the gas-phase reaction MoI4 → MoI3 + I was studied in ωB97M(2)//PBE0-D3(BJ), where its bond dissociation enthalpy (BDE) at 298 K equals 232.5 kJ/mol. Within HSE06, Ag on Si's site in α-quartz SiO2 (P3221) (charge -2, spin 1/2, about C2 symmetry, nucleus: Ag with 4 O at 1.98 to 2.19 Å, part of the defect and with the most spin) (remark: transition-metal guests' couplings missed their lab check; the orbital term is left out, and may be large) is found to have a ¹⁰⁷Ag A-tensor principal component (smallest in magnitude) of -0.84 MHz, an intermediate-magnitude principal value of the ¹⁰⁷Ag hyperfine tensor of 9.65 MHz, a principal ¹⁰⁷Ag hyperfine coupling constant of largest magnitude of -111 MHz and a core-polarization part of the isotropic ¹⁰⁷Ag hyperfine coupling of 19.8 MHz. Within r2SCAN on r2SCAN+rVV10 geometries, a C atom (in C8H20N2Si; bonded to 3 H and C; one of 4 alike) of reacted SiH2(NEt2)2 (split into C8H20N2Si (on Ru) and 2 × H (on Ru)) on pristine ruthenium (0001) substrate (coverage = 0.63/nm2) (remark: other products may be lower; a charge-transfer final state, so the main line may lie higher) is found to have a Q_Bader of C (final state, incl. core-hole charge) of -1.09 e and a change in adsorbate Bader electron population from the ground state to the core-hole state (overestimates electron transfer) of 0.45. Au (Fm-3m) (cell and coordinates from the r²SCAN meta-GGA) was studied in r2SCAN with spin–orbit coupling, where its vF (Fermi-surface average) equals 13.7 ×10⁵ m/s. Substitutional C on the O site (C_O) in monoclinic HfO2 (O site, CN = 3 (Hf), d_avg = 2.08 Å, M = 0 μB (q = +4), 1 μB (q = +3), metastable at q = +3) was studied in HISS (remark: it has rearranged away from the named sites; such barriers missed their lab check, and real ones can be far lower), where its nonradiative electron capture barrier in the Marcus approximation, charge state +4 before capture equals 0.45 eV. Within HSE06, a P–N defect pair (P_C–N_C) in 4H-SiC (S = 1/2 defect in 4H, Q = +1, occupying two C_h sites, ~C1 symmetry) (remark: sensitive to the k-mesh) is found to have an integrated spin density summed over all C sites of 0.25 electrons, an integrated spin density summed over all N sites of 0.06 electrons, an integrated spin density summed over all P sites of 0.01 electrons and an integrated spin density summed over all Si sites of 0.68 electrons. near-interfacial V_O in an amorphous SiO2/InGaZnO4 bilayer, both layers amorphous (d = 4.2 Å from interface 1 into a-InGaZnO4, first shell 1 Ga / 2 In) was studied in HSE06 (remark: one site in one model; this method missed its lab check), where its A_iso(115In) of the atom with the highest spin population, q = +1 equals 7440.6 MHz. the gas-phase dissociation AlMe(acac) → Al(acac) + CH3 (acac: acetylacetonato) was studied in ωB97M-V//ωB97X-D3(BJ) (remark: not checked against measurements), where its bond cleavage energy at 0 K equals 1.76 eV.